DFT results

| Compound | Symmetry | Case | Theory | Remark | Result |
|---|---|---|---|---|---|
| gas-phase dissociative electron attachment e⁻ + La(vinyl)3 → La(vinyl)2⁻ + C2H3 | - | - | ωB97M-V//ωB97X-D3(BJ) | not checked against measurements | thermochemical threshold energy at 0 K 2.84 eV |
| hydroxylated (-111) surface of monoclinic HfO₂ with 2.3 terminal and 2.3 bridging OH groups per nm² | - | surface Hf atom (bonded to 6 O, and to O of the adsorbate; 1.6 Å below the adsorbate-free surface's top heavy atom) beside the adsorbed product of the step O-AlMeCl* + H2O → O-AlCl(OH)* + CH4 (earlier: AlMe2Cl monomer binds at O-H and loses Me as CH4), coverage 0.76 × 10¹⁴ cm⁻² | r²SCAN on r²SCAN+rVV10 geometries | the product may have lower forms | Bader charge of Hf (ground state) 2.67 e; Bader charge of Hf (with the core hole, counting its charge) 2.81 e |
| In at the Σ7 (321)[-111] symmetric tilt grain boundary in fcc Cu | - | one solute atom per 0.96 nm² | DFT-PBEsol | the same calculation in r2SCAN missed its lab check | segregation energy from a substitutional site in bulk Cu (negative if bound) (most stable site) -0.79 eV |
| otherwise H-covered 4H-SiC(11-20) | - | reaction SiCl3CH3(g) → SiCl2CH3* + Cl* (dissociative adsorption; SiCl2CH3 goes to the C atom and Cl to the Si atom) at two bonded surface atoms (bare Si and bare C), 1.07 nm² cell | r²SCAN+rVV10 | its k-points omit Γ, so the gap may be too wide | highest occupied level of the slab (before the step, relative to vacuum) -5.05 eV; lowest unoccupied level of the slab (before the step, relative to vacuum) -3.04 eV |
| O vacancy close to the Si(110)/SiO₂ interface | - | 2.6 Å deep in the a-SiO₂ layer measured from interface 2, bonded to 2 Si | DFT-HSE06 | one site in one model; one charge is only metastable; the carrier is trapped on other atoms nearby; its rebonding leaves an atom further out short of a bond; this method missed its lab check | transition level above valence band of Si (+1/0) -1.06 eV; transition level below conduction band of Si (+1/0) 2.18 eV; transition level above valence band of amorphous SiO2 (+1/0) 2.54 eV; transition level below conduction band of amorphous SiO2 (+1/0) 4.93 eV |
| CH₂ adsorbed on Mo(321) already carrying 7.2 CH₃ adsorbates per square nanometre | - | simulation cell of 1.11 nm² in the surface plane | RPBE//rev-vdW-DF2 | the same calculation in rev-vdW-DF2 missed its lab check on clean surfaces; the search may have missed a lower arrangement of the layer | formation energy (against CH4(g) and H2(g)) 1.01 eV; change in adsorption energy from the clean surface (positive if weaker) 0.25 eV |
| wurtzite AlN(0001) film sandwiched between Ti-terminated TiN(111) electrodes under short-circuit conditions | - | 8 cation planes thick, rock-salt TiN strained to fit the film, abrupt single-domain model, with 1/3 N removed for each outermost cation at its top interface, polarized toward the top interface | PBEsol with a finer k-mesh on r²SCAN+rVV10 geometries | the same calculation in HSE06 missed its lab check; sensitive to spin | electron barrier (interface that the polarization points away from) 1.82 eV; electron barrier (interface that the polarization points toward) 1.51 eV; hole barrier (interface that the polarization points away from) 2.40 eV; hole barrier (interface that the polarization points toward) 2.70 eV |
| reactant complex of the gas-phase ligand exchange Cu(iPr-amd) + SiH2I2 → CuI + SiH2IN(C(CH3)(NCH(CH3)2))(CH(CH3)2) | - | singlet; iPr-amd: N,N'-diisopropylacetamidinate | PW6B95-D3(BJ)//ωB97X-D3(BJ) | not checked against measurements | enthalpy at 298 K relative to the separated reactants -101.1 kJ/mol |
| ordered Ga₀.₂₅Al₀.₇₅P | P-43m | point defect C_Ga, ordered alloy, under the most favorable growth conditions for the defect, Δμ_C = 0 eV and Δμ_Ga = -1.05 eV relative to the elemental phases | r²SCAN with HSE06 band edges | not checked against measurements | formation energy with Fermi level at valence band top (charge +1) 2.43 eV; formation energy with Fermi level at valence band top (charge 0) 4.05 eV; formation energy with Fermi level at valence band top (charge -1) 5.83 eV; formation energy with Fermi level in mid gap 3.58 eV |
| bare wurtzite ZnO(10-10) | - | ordered monolayer of the carboxylic acid C12H22O2 (R-COOH → RCOO* + H*, R = undec-10-enyl, H* on a surface anion), 2.98 molecules per nm², 1 per cell | r²SCAN+rVV10 on rev-vdW-DF2 geometries | not checked against measurements | reaction energy per molecule (from the uncoated surface and the gas, negative if favourable) -3.30 eV |
| non-crystalline In-Ga oxide of metal composition In:Ga = 1:5 | - | O atom (bonded to 2 Ga; to 1 In and 2 Ga without the defect; 3.09 Å from the defect) at an O vacancy holding one H (charge +1; as H on metal; the missing O was bonded to 1 In and 2 Ga; nearest metals Ga at 1.6 Å, In at 2.3 Å, Ga at 2.7 Å, Ga at 2.9 Å and Ga at 3.2 Å) | DFT-r2SCAN | not checked against measurements; a learned potential made the glass; includes a lasting rearrangement of the glass; without the cell's charged background, about 0.2 eV higher per unit of positive charge; with the core hole its sign may differ | initial-state O 1s binding-energy shift (relative to its element's mean in the defect-free film) -0.92 eV; initial-state O 1s binding-energy shift (relative to the same atom without the defect) -0.89 eV |
| complexation of aqueous [Zr(OH)₄(H₂O)₂] by C₇H₆O₂ to form [Zr(C₇H₅O₂)(OH)₃(H₂O)₂] with loss of H₂O | - | ligand, in any protonation state: benzoate | ωB97M-V/SMD//B3LYP-D4 with 12 explicit outer waters | not checked against measurements, and ωB97M-V/SMD's mean absolute error on binding constants is 2.5 log units | log10 of the equilibrium constant at 25 °C 3.6; standard Gibbs energy of reaction at 25 °C -20.3 kJ/mol |
| reaction Ir(CH2CHCHCH2)(Cp)* → Ir(CH2CHCCH2)(Cp)* + H* on Ir(111) precovered with 5.6 CO per nm² | - | simulation cell of 1.61 nm² in the surface plane | rev-vdW-DF2 | the barrier may be too low, as DFT didn't follow the whole path; the saddle is mainly another motion than the bond's breaking | C-H distance in the transition state (breaking bond) 1.23 Å; magnitude of the transition state's imaginary frequency (rigid slab) 190 cm-1; net Bader charge on the adsorbate in the transition state 0.39 e; zero-point correction to the forward barrier -0.12 eV |
| ordered Hf₀.₅Zr₀.₅O₂ | Pc | Mg_Hf–Hᵢ center, M_tot = 1 μ_B at q = 0, M_tot = 0 μ_B at q = -1, metastable state at q = -1 | DFT-r2SCAN | one charge is never the lowest (negative U); from an extrapolated curve; such values missed their lab check | relaxation energy (charge 0, from the geometry of charge -1) 0.84 eV; Huang Rhys factor (charge 0, from the geometry of charge -1) 22 |
| rock-salt lead selenide | Fm-3m | point defect C_Se | r²SCAN+rVV10 with HSE06 band edges + a hydrogenic model with r²SCAN's band mass | spin-orbit coupling matters here, and is left out; this method missed its lab check | transition level above valence band (0/-1) 0.00 eV; transition level below conduction band (0/-1) 0.72 eV; transition level above valence band (-1/-2) 0.00 eV; transition level below conduction band (-1/-2) 0.72 eV |
| non-crystalline In-Zn oxide of metal composition In:Zn = 2:1 | - | In atom (bonded to 4 O at 2.05 to 2.08 Å), defect-free, melt-quenched sample 7 | HSE06 on r²SCAN geometries | such values missed their lab check, which had only other elements; a learned potential made the glass | quadrupole coupling C_Q of ¹¹⁵In 181 MHz |
| amorphous In-Ga-Zn oxide (In:Ga:Zn = 5:1:3) | - | In atom (bonded to 5 O; 3.92 Å from the defect) at interstitial H (charge -1; as H on metal; nearest metals In at 1.8 Å, In at 1.9 Å, Zn at 2.8 Å, Ga at 2.9 Å and Zn at 3.2 Å) | DFT-r2SCAN | such values missed their lab check, which had only other elements; a learned potential made the glass; usually not the lowest form at this charge; the sign means little, as η is near 1 | quadrupole coupling C_Q of ¹¹⁵In -252 MHz; field-gradient asymmetry η 0.99 |
| rutile tin dioxide | - | Sb_Sn–Zn_Sn center, charge 0, spin 1/2, about Cs symmetry, nucleus: Sn with 6 O at 1.99 to 2.16 Å, 2.16 Å from the atom with the most spin | DFT-HSE06 | the isotropic part lacks core polarization | isotropic ¹¹⁹Sn hyperfine coupling a 116 MHz; axial ¹¹⁹Sn hyperfine coupling b (A∥ = a + 2b) 6.29 MHz |
| HfF₄(100) plus one HfF₄ unit | - | reaction Hf(HCOO)2* + 2 F* → HfF2(HCOO)2(g) at the added Hf atom (originally bonded to 6 F), lateral cell area of 1.52 nm² | RPBE//r²SCAN+rVV10 | not checked against measurements | desorption energy of the etch product 0.23 eV |
| reaction SiH2Cl2* → SiHCl2* + H* on Si-terminated CoSi2(111) precovered with 2.7 Me-amd per nm² | - | 1.49 nm² cell, Me-amd: N,N'-dimethylacetamidinate | optB88-vdW//rev-vdW-DF2 | the same calculation in rev-vdW-DF2 missed its lab check on clean surfaces' barriers; the layer has a lower arrangement that the search missed; any barrier to entering the layer is left out | energy of the transition state relative to the gas-phase reactant -0.84 eV |
| near-interface V_Ga, fully strained (pseudomorphic) Al₀.₂₅Ga₀.₇₅N on GaN(0001) | - | GaN side of interface 2, the N-face (000-1) of GaN facing Al₀.₂₅Ga₀.₇₅N, 1.6 Å in, 4 N neighbours | DFT-HSE06 | one site in one model; the defect moves or rebonds away from this site | net spin moment (charge state +4) 1 μB; shortest distance across the vacancy, N-N (charge state +4) 1.26 Å; largest Hirshfeld spin of one atom, on N (charge state +4) 0.75 μB |
| non-crystalline In-Ga oxide of metal composition In:Ga = 1:1 | - | O atom (neighbours Ga at 1.89 Å (which has 4 O), Ga at 1.93 Å (4 O), Ga at 1.94 Å (4 O); 2.34 Å from the defect) at an O vacancy (charge 0; the missing O was bonded to 2 In and 2 Ga; nearest metals In at 2.0 Å, Ga at 2.0 Å, Ga at 2.4 Å, In at 2.9 Å and In at 3.4 Å), broadening = 1 eV, energy calibrated to expt. ZnO peak | LAK with a full core hole on r²SCAN geometries | such values missed their lab check; a learned potential made the glass | onset of the O K-edge absorption (where the cross-section reaches 0.25 Mb) 532.42 eV; centroid of the O K-edge absorption (over 528 to 548 eV) 538.39 eV; peak energy of the O K-edge absorption (1st of 3 peaks) 534.5 eV; peak energy of the O K-edge absorption (2nd of 3 peaks) 537.7 eV; peak energy of the O K-edge absorption (3rd of 3 peaks) 542.1 eV |
| amorphous indium gallium zinc oxide with an atomic ratio of In:Ga:Zn = 1:4:1 | - | Ga atom (bonded to 4 O; 3.50 Å from the defect) at interstitial H (charge -1; as H on metal; nearest metals Ga at 1.6 Å, Ga at 2.1 Å, In at 3.1 Å, Ga at 3.3 Å and Ga at 3.4 Å) | DFT-r2SCAN | such values missed their lab check; a learned potential made the glass; usually not the lowest form at this charge; includes a lasting rearrangement of the glass | quadrupole coupling C_Q of ⁷¹Ga 19.3 MHz; field-gradient asymmetry η 0.38 |
| uncovered monoclinic ZrO₂ (-111) | - | etch step *ZrCl + *O + HCl(g) → *ZrCl-Cl + *O-H, where Cl is shared with Zr (HCl splitting its H-Cl bond; once the site has reacted with 1 HCl), lateral cell area of 1.33 nm² | rev-vdW-DF2//r²SCAN+rVV10 | not checked against measurements; a barrierless path may exist; a higher saddle may lie on the way; no saddle was found | activation barrier (from the start of the path) 0.32 eV |